Compound  Space group  Functional  Birefringence at 589 nm
Tl$_{4}$CdNb$_{2}$O$_{8}$  P-4, #81  an independent-particle absorption spectrum (r2SCAN, shifted to HSE06's gap)  0.151
Ti2O3  Pbcn  r2SCAN+U  0.153